Formula, Space group, System, Theory, Remark, Result
TiCoNiAl, Pmmm, -, r2SCAN, -, density of states within about 0.2 eV of the Fermi level 0.770 states/eV per atom; mean Fermi velocity 3.341 10⁵ m/s
GaBP2, P3m1, -, r2SCAN, -, formation energy -0.2 eV/atom
CaSiAs2, I-42d, -, HSE06, -, volume 24 Å³/atom
HfZrCo2Zn, Imm2, +2.25% uniaxial strain along [010], HSE06, -, "density of states within about 0.2 eV of the Fermi level 0.541 states/eV per atom; energy relative to the unstrained cell 4.899 meV/atom; uniaxial stress, positive in tension 4.527 GPa"
PdNiCuGa, I-4m2, -, r2SCAN, -, "density of states within about 0.2 eV of the Fermi level 0.278 states/eV per atom; mean Fermi velocity 8.484 10⁵ m/s; Drude plasma energy (mean over directions) 6.657 eV; Drude plasma energy (in the basal plane) 5.677 eV; Drude plasma energy (along c) 8.276 eV; resistivity times mean free path, ρλ (mean over directions) 9.875 10⁻¹⁶ Ω m²"
AlInO2, I4mm, -1% uniaxial strain along [110], r2SCAN, -, theoretical smallest direct gap 3.098 eV
W3MoS5Se3, P3m1, +0.8% strain applied along the [11-20] axis, HSE06+D3(BJ), -, theoretical band gap 0.9 eV
GaAlN2, R-3m, at 1.5 GPa, r2SCAN, without LO-TO splitting, highest zone-center phonon frequency 721 cm-1